Within SevenNet-l3i5 (machine-learned potential), NbTa3Na4Se6Te2 [Cm] is found to have a mixing enthalpy with respect to P3m1 Na2Nb2Se3Te and P3m1 Na2Ta2Se3Te of -1.630 meV/atom.